First-principles data

Calculations on perovskite-type SrTiO₃ (Cc phase, epitaxially strained in the (110) plane to match SrNbO₃) with DFT-PBEsol (remark: not checked against measurements) yield a frequency of the lowest optical mode at Γ in the 20-atom cell without LO-TO splitting of 40 cm⁻¹ and a maximum zone-center optical frequency ω_max for the 20-atom cell excluding LO-TO splitting of 793 cm⁻¹.

Calculations on perovskite SrTiO₃ with 1 Y_Ti and 1 Ta_Ti substitutions in 8 formula units (space group P1, fully optimized lattice, most stable atomic arrangement found) with DFT-PBEsol (remark: not checked against measurements) yield a frequency of the lowest optical mode at Γ in the 40-atom cell without LO-TO splitting of 67 cm⁻¹ and a maximum zone-center optical frequency ω_max for the 40-atom cell excluding LO-TO splitting of 841 cm⁻¹.